Simulation summary

At the r²SCAN+rVV10 level, a 90° (101) domain wall with head-to-tail polarization in ferroelectric Pca2_1 Hf₀.₅Zr₀.₅O₂ (a twin that exchanges a and c, by the operation (c,b,a), cations ordered in planes that alternate along b) shows a mean bond length dav of Hf away from the domain wall of 2.144 Å, a mean bond length dav of Zr away from the domain wall of 2.160 Å, an average bond length of Zr at the domain wall of 2.186 Å, an average bond length of Hf at the domain wall of 2.137 Å, an average Zr bond length at the saddle point of domain-wall motion of 2.208 Å and an average Hf bond length at the saddle point of domain-wall motion of 2.150 Å.